We ran DFT-PBE on ZrNb2C (P63/mmc) (on the lattice of TiNb2C) and found that its density of states within about 0.2 eV of the Fermi energy is 0.871 states/eV per atom.
When SrSn2Si2 (P-3m1, No. 164) (in the SrAl2Si2 lattice) is calculated with DFT-PBE, the density of states within about 0.2 eV of the Fermi energy is 0.426 states/eV per atom.